{"compound": "gaseous SiH3(OtBu)", "method": "PBE0-D3(BJ)", "μ [D]": 1.45, "energy of the highest occupied molecular orbital [eV]": -7.96, "theoretical energy difference between the LUMO and the HOMO [eV]": 7.73, "ZPE correction to the electronic energy [kJ/mol]": 397.0, "molar entropy under standard conditions of pressure, 298 K [J/(mol K)]": 377, "harmonic vibrational frequency of the most intense IR band [1/cm]": 978}
{"compound": "Sr + Y system (two neutral atoms in free space)", "system": "most stable electronic state found, plus sign indicates excess positive charge on the Y side", "method": "scalar-relativistic r2SCAN", "μ(R = 2.2 Å) [D]": -2.90, "μ(R = 2.4 Å) [D]": -3.10, "μ(R = 2.6 Å) [D]": -3.18, "μ(R = 2.8 Å) [D]": 0.68, "μ(R = 3 Å) [D]": 0.16}
{"compound": "gaseous CuC5F6HN2, the monomer of Cu3(C5HF6N2)3 (C5HF6N2 has SMILES FC(F)(F)c1cc(C(F)(F)F)[n-]n1)", "system": "from the crystal with space group P-1, 2 formula units per primitive cell", "method": "rev-vdW-DF2", "μ [D]": 5.89, "smallest harmonic vibrational wavenumber ν̃_min [1/cm]": 9}
{"compound": "gaseous SnH3", "system": "name: tin trihydride", "method": "ωB97M-V without VV10//ωB97X-D3(BJ)", "dipole moment μ [D]": 0.33}